First-principles data

r2SCAN run on niobium tetrafluoride (space group I4/mmm, tetragonal) finished: volume = 13.6 Å³/atom
HSE06 run on Mo2 Se6 Si1 (space group P2, monoclinic) finished: calculated band gap = 1.88 eV
r2SCAN+rVV10 run on Na3ScCl6 (space group P42/mmc) finished: calculated band gap = 4.13 eV
r2SCAN+rVV10 run on In1 K1 P2 (space group C2221, orthorhombic) finished: energy of formation = -0.44 eV/atom
HSE06 run on Bi1 La1 O6 Ra2 (space group I4/m, tetragonal) finished: calculated band gap = 3.56 eV
r2SCAN run on La1 Pt1 Sb1 (space group P63/mmc, hexagonal) finished: density = 9.85 g/cm³, energy above competing phases = -93 meV/atom, states at Fermi level = 0.26 per eV per atom
r2SCAN run on Fe1 Na2 O3 (space group Cmcm, orthorhombic) finished: net moment = 0.00 μB/atom
r2SCANh run on Cl1 F4 La1 Tl2 (space group P4/mmm, tetragonal) finished: energy of formation = -3.04 eV/atom
r2SCAN run on Au1 Ce1 Ge1 (space group P63mc, hexagonal) finished: density = 9.85 g/cm³, cohesive energy = 4.67 eV/atom, states at Fermi level = 0.13 per eV per atom
r2SCAN+rVV10 run on Bi2 H1 Li1 O6 (space group P1, triclinic) finished: net moment = 0.00 μB/atom
r2SCAN run on Mn2IrGe (space group I-4m2) finished: energy of formation = -0.34 eV/atom
r2SCAN run on As2 Cs1 Rh2 (space group I4/mmm, tetragonal) finished: bulk modulus = 52 GPa